[transition-state theory with Eckart tunneling on PW6B95-D3(BJ)//ωB97X-D3(BJ)] protolytic ligand substitution of HfCl4(g) with HN(CH3)2(g) that produces Hf(N(CH3)2)Cl3(g) and releases HCl(g) (remark: the same calculation in ωB97M-V missed its lab check on rates): base-10 logarithm of the limiting high-pressure rate constant k_∞ in cm³ molecule⁻¹ s⁻¹ at 100 °C = -22.0, base-10 logarithm of the limiting high-pressure rate constant k_∞ in cm³ molecule⁻¹ s⁻¹ at 200 °C = -20.3, base-10 logarithm of the limiting high-pressure rate constant k_∞ in cm³ molecule⁻¹ s⁻¹ at 300 °C = -19.1, base-10 logarithm of the limiting high-pressure rate constant k_∞ in cm³ molecule⁻¹ s⁻¹ at 400 °C = -18.2